Simulation summary

At the r2SCAN meta-GGA level, MgAg2In (Fm-3m) shows a formation energy per atom of -0.16 eV per atom.